Formula & Symmetry & Functional & Bulk modulus B$_{0}$ [GPa] \\
\hline
ZnCu$_{2}$Ag & P4/mmm, tetragonal & DFT-PBEsol & 138 \\
AuCu$_{4}$In$_{3}$ & P3m1, trigonal & PET-OMat-S (machine-learned potential) & 77 \\
ordered Cd$_{0.25}$Hg$_{0.75}$Te & I$\bar{4}$2m, tetragonal & DFT-PBEsol & 42 \\
Y$_{2}$Pd$_{3}$ZnSi$_{4}$ & P$\bar{4}$m2, tetragonal & DFT-PBEsol & 136 \\
Ta$_{5}$W$_{4}$Ni & P4/mmm, tetragonal & PET-OMat-S (machine-learned potential) & 227 \\
TiSn2NbTe8 & P3m1 & r²SCAN+D3(BJ) & 27 \\
Sr$_{3}$SnGe$_{5}$P$_{6}$ & Cm, monoclinic & PET-OMat-S (machine-learned potential) & 44 \\
ScHfZr$_{2}$N$_{4}$ & P2/m, monoclinic & DFT-r2SCAN & 255 \\